We ran PBEsol on the band of the C-H stretch of CH bonded to two C and Mo (one mode per cell) at the reacting site before the step C5H5* → C5H4* + H* (earlier: Cp is adsorbed alone) on bare Mo(110) surface (1.1 nm² cell) and found that its mean length of the stretching bonds is 1.091 Å.
When the band of the O-H stretch of hydrogen-bonded OH bonded to Si (one mode per cell) at the reacting site after the step O-H* + Hf(OEt)4 → O-Hf(OEt)3* + EtOH on α-cristobalite SiO2(101) with 4.9 single silanols per nm² (1.6 nm² cell) is calculated with r2SCAN+rVV10 (remark: the product may have lower forms), the mean length of the stretching bonds is 0.997 Å, the Cartesian force constant between the bond's two atoms (along the bond) is 33.8 eV/Å² and the hydrogen-bond length from H to O is 1.66 Å.
When the band of the Si-N stretch of NH bonded to Hf and Si (mixed with the rock of NH2 bonded to Si; one mode per cell) at the reacting site after the step N-H* + HfCp(NMe2)3 → N-Hf(C5H5)(NMe2)2* + HNMe2 on (0001)-oriented β-Si3N4 with 6.0 NH2 and 6.0 NH surface species per nm² (1.5 nm² cell) is calculated with PBEsol (remark: the product may have lower forms), the mean length of the stretching bonds is 1.736 Å.
We ran PBEsol on the band of the Si-As stretch of AsH2 bonded to Si (mixed with the motion of the slab's own bonds; one mode per cell) at the reacting site after the step AsH3(g) → AsH2* + H* (at the two atoms of one dimer (bare Si and bare Sn)) on bare silicon (001) surface with a 2×1 reconstruction (2.4 nm² cell) (remark: the product may have lower forms) and found that its mean length of the stretching bonds is 2.383 Å.
We ran rev-vdW-DF2 on the band of the symmetric Si-Cl stretch of Cl bonded to Si (mixed with the skeletal bend at Si bonded to two Cl, O and Si; Si-Si stretch of Si bonded to three Cl and Si; the 3rd highest in wavenumber of 3 such; one mode per cell) at the reacting site after the step O-H* + Si2Cl6 → O-Si(SiCl3)Cl2* + HCl (SiCl3 = trichlorosilyl) on amorphous InGaZnO4 with a surface OH density of 6.9 nm⁻² (1.2 nm² cell) (remark: one small patch, and a learned potential made the glass; the product may have lower forms) and found that its mean length of the stretching bonds is 2.068 Å.
We ran PBEsol on the band of the antisymmetric N-C stretch of CH3 bonded to N (mixed with the rock of CH3 bonded to N; the 2nd highest in wavenumber of 3 such; one mode per cell) at the reacting site after the step Ti(NMe2)4 → Ti(NMe2)3* + NMe2* on bare Ir(111) (1.0 nm² cell) (remark: the product may have lower forms) and found that its mean length of the stretching bonds is 1.461 Å.
When the band of the antisymmetric Ti-N stretch of NH bonded to three Ti (mixed with the antisymmetric Ti-N stretch of N bonded to Mo and three Ti; 13 modes per cell) at the reacting site after the step N-H* + MoO2Cl2 → N-MoO2Cl* + HCl on TiN(111) slab with a full monolayer of NH at the lattice sites of the next N layer (0.9 nm² cell) is calculated with rev-vdW-DF2 (remark: an idealized termination; the product may have lower forms), the mean length of the stretching bonds is 2.029 Å.
We ran PBEsol on the band of the O-H stretch of OH bonded to two Hf (2 modes per cell) at the reacting site before the step O-H* + HfCp2Cl2 → O-Hf(C5H5)2Cl* + HCl on hydroxylated monoclinic HfO2(-111), with 2.3 terminal OH and 2.3 bridging OH per nm² (1.3 nm² cell) (remark: other bonds also changed, which the equation doesn't show) and found that its mean length of the stretching bonds is 0.976 Å.
We ran r2SCAN+rVV10 on the band of the symmetric C-H stretch of CH3 bonded to C (3 modes per cell) at the reacting site after the step Si-H* + Hf(NEtMe)4 → Si-Hf(NEtMe)3* + HNEtMe on hydrogen-terminated Si0.5Ge0.5(100) (2×1 reconstruction, one hydrogen atom at each end of every dimer) (1.2 nm² cell) (remark: one random arrangement of the alloy; the product may have lower forms) and found that its mean length of the stretching bonds is 1.093 Å and its Cartesian force constant between the bond's two atoms (along the bond) is 29.7 eV/Å².
We ran rev-vdW-DF2 on the band of the O-H stretch of OH bonded to two Zr (one mode per cell) at the reacting site after the step O-H* + MoO2Cl2 → O-MoO2Cl* + HCl on OH-terminated monoclinic ZrO2(001) (7.5 bridging OH nm⁻²) (1.1 nm² cell) (remark: the product may have lower forms) and found that its mean length of the stretching bonds is 0.971 Å.